First-principles data

compound & method & remark & result \\
\hline
BaS(100) with a MgSb$_{2}$O$_{6}$(001) overlayer, coincidence cell 2 & r2SCAN+rVV10 & - & work of separation 1.91 J m⁻²; minimum atom–atom distance between film and substrate 2.58 angstrom; interface dipole potential 2.76 eV \\
Ni$_{3}$Sn$_{4}$(100) with a Ti(0001) overlayer & r2SCAN+rVV10 & - & minimum atom–atom distance between film and substrate 2.38 angstrom \\
Pnma PtSi(011) on P42/mnm SnO2(101) & r2SCAN+rVV10 & this method failed a lab check: work of separation & work of separation 2.09 J m⁻² \\
NiS(11-20) with a Sc$_{3}$InN(111) overlayer & r2SCAN+rVV10 & - & work of separation 3.48 J m⁻²; minimum atom–atom distance between film and substrate 2.45 angstrom; work function of Sc$_{3}$InN minus that of NiS -1.64 eV \\